Crystal & Functional & Remark & Energy change on dissociation at 0 K [eV] \\
\hline
gas-phase dissociation MnCp(CO)2(PF3)⁺ → MnCp(CO)2 + PF3⁺ & ωB97M-V//ωB97X-D3(BJ) & not checked against measurements; the double hybrid and the other functionals disagree; a ground state's spin is unsure & 5.81 \\
gas-phase dissociation HfF(NMe2)⁺ → HfF + NMe2⁺ (rearranged) & ωB97M-V//ωB97X-D3(BJ) & not checked against measurements & 2.98 \\